When a surface O atom (bonded to 3 Hf, and to Mo of the adsorbate; 1.0 Å below the adsorbate-free surface's top heavy atom) beside the adsorbed product of the step O-H* + MoCl5 → O-MoCl4* + HCl on hydroxyl-covered monoclinic HfO$_{2}$($\bar{1}$11) with OH densities of 2.3 nm⁻² (terminal) and 2.3 nm⁻² (bridging) (coverage 0.76 × 10¹⁴ cm⁻²) is calculated with PBEsol ΔSCF on r2SCAN+rVV10 geometries (remark: its lab check passed, but had no case like this; the product may have lower forms), the core-level O 1s binding energy (from the vacuum level of the adsorbate-free surface, calibrated to one measured line) is 535.71 eV and the core-level O 1s binding-energy shift (relative to the substrate's own line) is 0.36 eV.

We ran r2SCAN + T-matrix on sodium replacing silicon (Na$_{Si}$) in 4H-silicon carbide (4H phase, k-type Si position, uncharged defect, 3 unpaired e⁻) (remark: not checked against measurements; leaves out scattering by the defect's spin or reorientation; the change in the bonds probably reaches beyond the atoms calculated) and found that its resonant phonon-scattering frequency is 5.1 THz.

We ran optB88-vdW//rev-vdW-DF2 on the elementary step CH$_{3}$I* + * → CH$_{3}$* + I* on Rh(111) (remark: the same calculation in rev-vdW-DF2 missed its lab check) and found that its activation barrier from the adsorbed reactant is 0.43 eV and its energy of the transition state relative to the gas-phase reactant is -0.74 eV.

We ran TASK on an O vacancy near the interface of amorphous Al2O3 on amorphous In3GaZn2O8 (2.3 Å into the amorphous In3GaZn2O8 from interface 1, at a site bonded to 2 Ga + 1 Zn) (remark: one site in one model; one charge is only metastable; the glass itself may hold the carrier; includes a wider rearrangement of the stack; not converged with the cell's size; a lower structure may be missing; the same calculation in HSE06 missed its lab check) and found that its transition level above valence band of amorphous In3GaZn2O8 (+2/+1) is 2.93 eV and its transition level above valence band of amorphous In3GaZn2O8 (+2/0) is 2.12 eV.

When gaseous ReCl2⁺ (quintet, cation of: rhenium dichloride) is calculated with ωB97X-D3(BJ), the zero-point energy is 0.065 eV.

When the gas-phase dissociative electron attachment e⁻ + SiH2(iPr) → SiH2 + iPr⁻ is calculated with B2GP-PLYP-D3(BJ)//ωB97X-D3(BJ) (remark: not checked against measurements), the thermochemical threshold energy at 0 K is 2.81 eV.

When the initial uptake of Mo(CO)6 after the inhibitor methanesulfonic acid (100 Pa; a full layer wherever it stays) on Mo(110) (clean) vs. a-SiO$_{2}$ (4.1 OH nm⁻²) (p$_{precursor}$ = 10 Pa) is calculated with transition-state theory on optB88-vdW//r2SCAN+rVV10 (no better than guessing on published processes) (remark: r2SCAN+rVV10 missed its lab check on sticking probabilities; first steps on ideal surfaces, not a film's selectivity; one patch of a glass that a learned potential made; the slab has a lower form; this approach missed its lab check on selectivity; uptake on Mo(110) may be too low), the log10 of the uptake rate on Mo(110) over that on SiO2 (150 °C) is -3.1 and the log10 of the uptake rate on Mo(110) over that on SiO2 (250 °C) is -3.3.

When atomic N adsorbed on β-Si3N4(0001) with 6.0 F and 6.0 NH per nm² (coverage of 0.67 × 10¹⁴ cm⁻²) is calculated with RPBE-D3//r2SCAN+rVV10 (remark: not checked against measurements; a bond of the surface opens), the adsorption energy (negative if bound) is -1.48 eV and the adsorption energy (against half a free N2 molecule) is 3.58 eV.

We ran r2SCAN+rVV10 on polar orthorhombic (Pca21) HfO2 with Y on 6.25% of the cation sites, Sc on 6.25% of the cation sites and compensating vacancies on 3.12% of the O sites (stress-free, one quasi-random Hf28Y2Sc2O62 cell) and found that its effective coordination number of O is 3.4 and its mean bond length of O is 2.130 Å.

When gaseous TiBr2 is calculated with PBE0-D3(BJ), the energy of the broken-symmetry singlet relative to the triplet is 40.1 kJ/mol.

When a C atom (bonded to H and C, and to Si of the surface; one of 2 alike) of intact adsorbed C2H2 on clean (010)-oriented NiSi surface (Pnma convention, b shorter than a and c) (coverage 0.89 × 10¹⁴ cm⁻²) is calculated with RPBE ΔSCF on r2SCAN+rVV10 geometries (remark: not checked against measurements; the thin slab distorts; the surface is metastable, as it has a lower form), the core-level C 1s binding-energy shift (relative to C bonded to H and C in gaseous C2H2, after adding the adsorbate-free surface's work function) is -3.55 eV.

We ran r2SCAN with HSE06 band edges on a nitrogen interstitial defect (N$_{i}$) in zinc-blende aluminum phosphide (remark: a lower state may be missing) and found that its lowest stable charge is -1 e.

When a Zn atom (neighbours O at 1.90, 1.92, 2.00 and 2.06 Å; nearest metal Zn at 2.76 Å; 4.83 Å from the defect) at an O vacancy (charge +1; the missing O was bonded to 1 In, 1 Ga and 2 Zn; nearest metals In at 1.8 Å, Zn at 2.4 Å, Zn at 2.4 Å, Ga at 2.7 Å and Zn at 3.4 Å) in amorphous multicomponent oxide with In, Ga and Zn cations in a mole ratio of 1:1:2 is calculated with LAK on r2SCAN geometries (remark: not checked against measurements; a learned potential made the glass; the isotropic part lacks core polarization; this form is never the stable one in HSE06), the isotropic ⁶⁷Zn hyperfine coupling is 6.8 MHz, the principal ⁶⁷Zn hyperfine value (smallest in size) is 6.1 MHz, the principal ⁶⁷Zn hyperfine value (middle in size) is 6.3 MHz and the principal ⁶⁷Zn hyperfine value (largest in size) is 8.0 MHz.

When Zr5GeSb3 in P63/mcm (r2SCAN structure) is calculated with r2SCAN + Boltzmann transport with a constant mean free path (remark: this method missed its lab check), the ordinary weak-field Hall coefficient at 295 K (negative if electron-like) (field along a) is -17.4 ×10⁻¹⁰ m³/C, the ordinary weak-field Hall coefficient at 295 K (negative if electron-like) (field along c) is -0.900 ×10⁻¹⁰ m³/C and the ordinary weak-field Hall coefficient at 295 K (negative if electron-like) (averaged over directions) is -11.9 ×10⁻¹⁰ m³/C.

We ran HSE06 ΔSCF on r2SCAN geometries on an In atom (neighbours O at 2.10, 2.14, 2.17, 2.19, 2.25 and 2.33 Å; nearest metal Zn at 3.00 Å) in low-density a-InGaZnO$_{4}$ (ρ = 5.24 g/cm³) (quenched structure 2, no defects) (remark: not checked against measurements; a learned potential made the glass) and found that its core-level In 3d binding-energy shift (relative to its element's mean in the defect-free film) is -0.07 eV.

We ran r2SCAN ΔSCF on an In atom (neighbours O at 2.10, 2.12, 2.13, 2.20 and 2.23 Å; nearest metal Zn at 2.87 Å; 2.47 Å from the defect) at interstitial H (charge +1; as a hydroxyl; nearest metals In at 2.5 Å, Zn at 2.6 Å, In at 2.8 Å, In at 2.8 Å and Zn at 2.8 Å) in amorphous multicomponent oxide with In, Ga and Zn cations in a mole ratio of 3:1:1 (remark: not checked against measurements; a learned potential made the glass; includes a lasting rearrangement of the glass; without the cell's charged background, about 0.2 eV higher per unit of positive charge) and found that its core-level In 3d binding-energy shift (relative to its element's mean in the defect-free film) is 0.28 eV.

We ran r2SCAN ΔSCF on HSE06 geometries on an O atom (bonded to 3 Al at 1.80 to 2.04 Å and 1 In at 2.15 Å; 4.6 Å from the defect's centre; 1.4 Å into the amorphous Al2O3 from the interface) at an O vacancy (charge +2; 4.5 Å into the amorphous Al2O3 from the interface) in a stack of Al$_{2}$O$_{3}$/In$_{0.5}$Ga$_{0.5}$As(001) with the substrate ending in a cation plane (remark: atoms' shifts narrowly missed their lab check; one small model of the interface; the alloy is an ordered stand-in) and found that its core-level O 1s binding-energy shift (relative to the same atom without the defect) is 1.31 eV.

We ran rev-vdW-DF2//r2SCAN+rVV10 on the reaction [C2H3O2]* + Mo(PhEt)2 → [C2H3O2]Mo(PhEt)* + PhEt (Mo(PhEt)2 = bis(ethylbenzene)molybdenum) at a full inhibitor layer of acetic acid (bound by AcOH → C2H3O2* + ½ H2; 5.6 per nm²) on TiN(100) (clean surface) (in-plane cell area 1.78 nm²) (remark: not checked against measurements) and found that its reaction energy (from the separated reactants to the adsorbed products) is 1.80 eV and its reaction energy (from the separated reactants to the separated products) is 2.20 eV.

When the product complex of the gas-phase ligand exchange Ir(acac)(CO)2 + SiH2I2 → IrI(CO)2 + SiH2IOC(CH3)(CHC(CH3)(O)) (singlet; acac: acetylacetonate) is calculated with ωB97X-D3(BJ), the Ir-O distance (bond that the reaction breaks) is 3.59 Å, the Ir-O Mayer bond order (bond that the reaction breaks) is 0.00, the Si-I distance (bond that the reaction breaks) is 3.81 Å, the Si-I Mayer bond order (bond that the reaction breaks) is 0.05, the Ir-I distance (bond that the reaction forms) is 2.65 Å and the Ir-I Mayer bond order (bond that the reaction forms) is 0.68.

We ran CCSD(T)//PBE0-D3(BJ) on the gas-phase reaction TaCl4(O2CH) → TaHCl4 + CO2 (remark: not checked against measurements) and found that its activation enthalpy at 298 K (one step) is 151.7 kJ/mol.

We ran r2SCAN with semicore states on a Ga atom (bonded to 5 O at 1.84 to 2.20 Å) in amorphous multicomponent oxide with In, Ga and Zn cations in a mole ratio of 2:1:1 (quenched structure 6, no defects) (remark: such values missed their lab check; a learned potential made the glass) and found that its quadrupole coupling C_Q of ⁷¹Ga is -9.0 MHz.

We ran HSE06 on manganese replacing gallium (Mn$_{Ga}$) in β-gallium oxide in C2/m (at the Ga site with 6 O neighbors (average distance 2.00 Å), spin moment 3 μB in the +1 charge state and 4 μB in the 0 charge state) and found that its mass-weighted displacement ΔQ between the charge states (+1/0) is 2.08 amu^½ Å and its largest displacement of an atom between the charge states (+1/0) is 0.24 Å.

When the elementary step MoOI$_{2}$* + * → MoOI* + I* on Mo(321) is calculated with RPBE//rev-vdW-DF2 (remark: a bond is so stretched that an adsorbate may be little more than its pieces), the activation barrier from the adsorbed reactant is 0.01 eV.

We ran RPBE on interstitial C at the coincidence interface of B20 CoSi(001) with Ti(0001) (1.15 nm² of interface per solute atom, supercell with 6:15 surface cells, rotation angle 0°, in-plane strains in Ti of 3.4% and -0.5%) (remark: the same calculation in r2SCAN missed its lab check; an idealized interface, with no sites tried inside the Ti; the partner has distorted; the interface was relaxed in a higher electronic state; a lower, rearranged form isn't counted; the conductor would break within itself first) and found that its Rice-Wang change in the work of separation per solute atom (negative if embrittling) (solute on the CoSi fracture surface) is 2.45 eV.